{"compound": "HgAs2O6", "space_group": "P-31m", "system": "electron carriers", "method": "r2SCAN with spin–orbit coupling", "Seebeck coefficient at 900 K (doping 1e+18 per cm³) [μV/K]": -448, "Seebeck coefficient at 900 K (doping 1e+19 per cm³) [μV/K]": -255, "Seebeck coefficient at 900 K (doping 1e+20 per cm³) [μV/K]": -96}
{"compound": "Pd3Sr2O8", "space_group": "R-3m", "system": "electron carriers", "method": "HSE06 with spin–orbit coupling", "Seebeck coefficient at 900 K (doping 1e+18 per cm³) [μV/K]": -790, "Seebeck coefficient at 900 K (doping 1e+19 per cm³) [μV/K]": -592, "Seebeck coefficient at 900 K (doping 1e+20 per cm³) [μV/K]": -393, "Seebeck coefficient at 900 K (doping 1e+21 per cm³) [μV/K]": -193}